A 2D sheet of Ge2SeTe was studied in MACE-MPA-0 (machine-learned potential) (remark: doubtful: it includes the strain energy of another functional's geometry), where its ΔHf equals -0.09 eV/atom.
Within TASK, NbMoSe4 in R3m, no. 160 (1 + 1 superlattice) is found to have a theoretical E_gap of 0.00 eV.
Within DFT-r2SCAN, ZrTiTa2V4Ge4 in Pmm2, no. 25 (2 + 2 superlattice) is found to have a mean interatomic distance between zirconium and its 5 nearest neighbouring atoms of 2.717 Å.
Within SevenNet-l3i5 (machine-learned potential), Ba2SnPbO6 in P4/mmm, no. 123 (2 + 2 superlattice) is found to have a ΔHf of -1.93 eV/atom.
Within DFT-HSE06, Pt2Pd2Ni2AlGa in Pmmm, no. 47 (2 + 2 superlattice) (remark: doubtful: the cell isn't fully relaxed) is found to have a theoretical E_gap of 0.00 eV.
GeC in Cmmm, no. 65 was studied in DFT-HSE06, where its theoretical E_gap equals 0.89 eV.
Within rVV10, TaNbS4 in P-6m2, no. 187 (3 + 3 superlattice) is found to have a N(E) within ~0.4 eV of EF of 0.695 states/eV per atom.
Au4TiCu in C2/m, no. 12 (2 + 2 superlattice) was studied in EAM (force field) (remark: doubtful: it relaxed to a cell whose proportions differ from the given one's by over 8%), where its volume per atom equals 16.5 Å³ per atom.